Simulation summary

We ran HSE06 + SOC on holes in Ba2 O7 Sr1 Ti2 (I4/mmm, no. 139) and found that its thermopower S with 1e+18 carriers/cm³ at 900 K is 886 uV/K, its thermopower S with 1e+19 carriers/cm³ at 900 K is 688 uV/K, its thermopower S with 1e+20 carriers/cm³ at 900 K is 490 uV/K and its thermopower S with 1e+21 carriers/cm³ at 900 K is 291 uV/K.
We ran DFT-r2SCAN on Ge1 O6 Te2 (P2_1/c, no. 14) and found that its mh* (Fröhlich model) is 2.9 m0 and its Fröhlich-model mass m* of conduction electrons is 2.0 m0.
When free carriers (electrons) in As1 Ga1 O6 Zn2 (C2/c, no. 15) is calculated with r²SCAN + SOC, the thermopower S with 1e+18 carriers/cm³ at 900 K is -468 uV/K, the thermopower S with 1e+19 carriers/cm³ at 900 K is -274 uV/K and the thermopower S with 1e+20 carriers/cm³ at 900 K is -109 uV/K.
When the XPS In 3d signal of Ca1 In3 Mg1 Rh1 (Pmma, no. 51) (reference: indium, in space group 139) is calculated with DFT-r2SCAN, the binding energy EB (EF = 0) is 443.47 eV, the core-level binding energy shift is -0.43 eV, the core-level binding energy shift due to initial-state effects is -0.40 eV and the final-state contribution to the CLS is -0.03 eV.